Computed values

monoclinic hafnium oxide, Cd_Hf, net spin moment: 0 μB for charge 0, 1 μB for charge -1
functional: HISS
remark: a lower electronic state was found; one charge is never the lowest (negative U); such values missed their lab check
lattice relaxation energy in charge state 0, starting from the relaxed structure of charge state -1: 3.15 eV

zircon-type hafnium silicate, v_Si, μ_tot(q = -1) = 1 μB, μ_tot(q = -2) = 2 μB, q = -2 in a metastable atomic configuration
functional: DD-r²SCAN
remark: one charge is never the lowest (negative U); such values missed their lab check
lattice relaxation energy in charge state -1, starting from the relaxed structure of charge state -2: 1.22 eV
HR factor, q = -1, starting at the q = -2 geometry: 41
energy of the effective phonon mode at charge -1, 1D configuration coordinate for the -1/-2 transition: 24 meV
lattice relaxation energy in charge state -2, starting from the relaxed structure of charge state -1: 1.08 eV
HR factor, q = -2, starting at the q = -1 geometry: 39
energy of the effective phonon mode at charge -2, 1D configuration coordinate for the -1/-2 transition: 22 meV

monoclinic InGaZnO4 (IGZO) [P2/m, monoclinic], nearest-neighbor v_O–v_O pair, cation-ordered structure, O site coordinated by 1 Ga + 3 In (mean distance 2.15 Å) and O site coordinated by 1 Ga + 3 In (mean distance 2.15 Å), total magnetic moment 1 μB for q = +3 and 0 μB for q = +2
functional: DD-r²SCAN
remark: one charge is never the lowest (negative U); such values missed their lab check
lattice relaxation energy in charge state +3, starting from the relaxed structure of charge state +2: 1.10 eV
HR factor, q = +3, starting at the q = +2 geometry: 59
energy of the effective phonon mode at charge +3, 1D configuration coordinate for the +3/+2 transition: 15 meV
lattice relaxation energy in charge state +2, starting from the relaxed structure of charge state +3: 0.99 eV
HR factor, q = +2, starting at the q = +3 geometry: 50
energy of the effective phonon mode at charge +2, 1D configuration coordinate for the +3/+2 transition: 16 meV

α-quartz silica [P3221, trigonal], Cu_i, net spin moment: 0 μB for charge +1, 1 μB for charge 0
functional: r2SCAN meta-GGA
remark: one charge is never the lowest (negative U); such values missed their lab check
lattice relaxation energy in charge state +1, starting from the relaxed structure of charge state 0: 2.81 eV

4H-SiC [P63mc], F on C's site next to a vacancy of Si, on the hexagonal site of Si and the quasi-cubic site of C, net spin 1 μB at charge +2 and 2 μB at charge +1
functional: r2SCAN meta-GGA
remark: may be a broken-symmetry spin state; such values missed their lab check
lattice relaxation energy in charge state +2, starting from the relaxed structure of charge state +1: 0.25 eV
HR factor, q = +2, starting at the q = +1 geometry: 3.7
energy of the effective phonon mode at charge +2, 1D configuration coordinate for the +2/+1 transition: 54 meV
lattice relaxation energy in charge state +1, starting from the relaxed structure of charge state +2: 0.25 eV
HR factor, q = +1, starting at the q = +2 geometry: 3.7
energy of the effective phonon mode at charge +1, 1D configuration coordinate for the +2/+1 transition: 55 meV

monoclinic As2Se3 (arsenic triselenide) [C2/m, monoclinic], Ti_i
functional: HSE06 hybrid DFT
remark: a lower state may be missing; the guest may have taken a host atom's site; unreliable, as a larger cell changes the relaxation energy greatly; this method missed its lab check on levels
E_rel (h⁺ capture at q = +2): 0.66 eV
average vibrational quantum for hole capture by a center of charge +2: 17 meV

Ge (germanium), Se_Ge, net spin moment: 1 μB for charge +1, 0 μB for charge 0
functional: HISS
remark: such values missed their lab check
lattice relaxation energy in charge state +1, starting from the relaxed structure of charge state 0: 0.02 eV
HR factor, q = +1, starting at the q = 0 geometry: 0.68
energy of the effective phonon mode at charge +1, 1D configuration coordinate for the +1/0 transition: 22 meV
lattice relaxation energy in charge state 0, starting from the relaxed structure of charge state +1: 0.01 eV
HR factor, q = 0, starting at the q = +1 geometry: 0.66
energy of the effective phonon mode at charge 0, 1D configuration coordinate for the +1/0 transition: 21 meV

beta-silicon nitride [P63/m, hexagonal], Si_N, at the N site with 3 Si neighbors (average distance 1.73 Å), spin moment 1 μB in the 0 charge state and 0 μB in the -1 charge state, with the -1 charge state in a metastable structure
functional: HSE06 hybrid DFT
remark: one charge is never the lowest (negative U); such values missed their lab check
lattice relaxation energy in charge state 0, starting from the relaxed structure of charge state -1: 0.72 eV
HR factor, q = 0, starting at the q = -1 geometry: 9.1
energy of the effective phonon mode at charge 0, 1D configuration coordinate for the 0/-1 transition: 68 meV
lattice relaxation energy in charge state -1, starting from the relaxed structure of charge state 0: 0.73 eV
HR factor, q = -1, starting at the q = 0 geometry: 9.1
energy of the effective phonon mode at charge -1, 1D configuration coordinate for the 0/-1 transition: 69 meV

monoclinic ZrO2 [P21/c], interstitial F, net spin 2 μB at charge +1 and 1 μB at charge 0, in a metastable form at charge +1
functional: DD-r²SCAN
remark: the same atoms are lower as another defect; such values missed their lab check
lattice relaxation energy in charge state +1, starting from the relaxed structure of charge state 0: 0.71 eV
HR factor, q = +1, starting at the q = 0 geometry: 16
energy of the effective phonon mode at charge +1, 1D configuration coordinate for the +1/0 transition: 34 meV
lattice relaxation energy in charge state 0, starting from the relaxed structure of charge state +1: 1.30 eV
HR factor, q = 0, starting at the q = +1 geometry: 30
energy of the effective phonon mode at charge 0, 1D configuration coordinate for the +1/0 transition: 38 meV

CuAu-I ordered InGaAs2 [P-4m2], vacancy of Ga, net spin 0 μB at charge -1 and 1 μB at charge -2
functional: DD-r²SCAN
remark: the spin is unsure; may be a broken-symmetry spin state; such values missed their lab check
lattice relaxation energy in charge state -1, starting from the relaxed structure of charge state -2: 0.10 eV
HR factor, q = -1, starting at the q = -2 geometry: 11
energy of the effective phonon mode at charge -1, 1D configuration coordinate for the -1/-2 transition: 8 meV
lattice relaxation energy in charge state -2, starting from the relaxed structure of charge state -1: 0.22 eV
HR factor, q = -2, starting at the q = -1 geometry: 23
energy of the effective phonon mode at charge -2, 1D configuration coordinate for the -1/-2 transition: 9 meV

β-Ga2O3 [C2/m], vacancy of O next to interstitial H, on the O site with 3 Ga neighbours at a mean 1.91 Å, net spin 1 μB at charge +2 and 0 μB at charge +1, in a metastable form at charge +1
functional: DD-r²SCAN
remark: one charge is never the lowest (negative U); the pair isn't bound at some charges; such values missed their lab check
lattice relaxation energy in charge state +2, starting from the relaxed structure of charge state +1: 1.39 eV
HR factor, q = +2, starting at the q = +1 geometry: 46
energy of the effective phonon mode at charge +2, 1D configuration coordinate for the +2/+1 transition: 26 meV
lattice relaxation energy in charge state +1, starting from the relaxed structure of charge state +2: 1.31 eV
HR factor, q = +1, starting at the q = +2 geometry: 43
energy of the effective phonon mode at charge +1, 1D configuration coordinate for the +2/+1 transition: 26 meV

sinoite (disilicon dinitride oxide), Al_Si, net spin moment: 1 μB for charge 0, 0 μB for charge -1
functional: r2SCAN meta-GGA
remark: from an extrapolated curve; such values missed their lab check
lattice relaxation energy in charge state 0, starting from the relaxed structure of charge state -1: 0.34 eV
HR factor, q = 0, starting at the q = -1 geometry: 4.3

diamond cubic Si [Fd-3m], vacancy of Si, net spin 1 μB at charge -1 and 0 μB at charge -2
functional: r2SCAN meta-GGA
remark: the spin is unsure; a lower electronic state was found; such values missed their lab check
lattice relaxation energy in charge state -1, starting from the relaxed structure of charge state -2: 0.12 eV
lattice relaxation energy in charge state -2, starting from the relaxed structure of charge state -1: 0.37 eV

bixbyite indium oxide [Ia-3, cubic], O_i, net spin moment: 1 μB for charge -1, 0 μB for charge -2
functional: r2SCAN meta-GGA
remark: one charge is never the lowest (negative U); such values missed their lab check
lattice relaxation energy in charge state -1, starting from the relaxed structure of charge state -2: 0.77 eV
HR factor, q = -1, starting at the q = -2 geometry: 26
energy of the effective phonon mode at charge -1, 1D configuration coordinate for the -1/-2 transition: 25 meV
lattice relaxation energy in charge state -2, starting from the relaxed structure of charge state -1: 1.18 eV
HR factor, q = -2, starting at the q = -1 geometry: 35
energy of the effective phonon mode at charge -2, 1D configuration coordinate for the -1/-2 transition: 30 meV

ZnO (zinc oxide), Rh_Zn, net spin moment: 2 μB for charge +1, 3 μB for charge 0
functional: HSE06 hybrid DFT
remark: a lower electronic state was found; from an extrapolated curve; such values missed their lab check
lattice relaxation energy in charge state 0, starting from the relaxed structure of charge state +1: 2.16 eV

α-alumina, Hf_Al, net spin moment: 0 μB for charge -1, 1 μB for charge -2
functional: r2SCAN meta-GGA
remark: one charge would lose its carrier to a band; such values missed their lab check
lattice relaxation energy in charge state -1, starting from the relaxed structure of charge state -2: 1.49 eV
HR factor, q = -1, starting at the q = -2 geometry: 31
energy of the effective phonon mode at charge -1, 1D configuration coordinate for the -1/-2 transition: 41 meV
energy of the effective phonon mode at charge -2, 1D configuration coordinate for the -1/-2 transition: 36 meV
free-to-bound emission linewidth at 0 K (hole capture in charge state -2): 0.68 eV